DFT results

With DFT-PBEsol, we obtain for P diffusion along the coherent interface of Rh(111) with Ru(0001) (matched at 1:1 surface cells, rotated by 0°, Ru strained by -0.6% and -0.6%) (remark: the same calculation in r2SCAN missed its lab check; an idealized interface) an energy barrier for migration along [1̄01] of the pair formed by P on a Rh site and a Rh vacancy of 0.66 eV, an energy barrier for migration along [12̄1] of the pair formed by P on a Rh site and a Rh vacancy of 0.66 eV, an energy barrier for P interstitial or interstitialcy migration along [1̄01] of 2.07 eV and an energy barrier for P interstitial or interstitialcy migration along [12̄1] of 2.07 eV.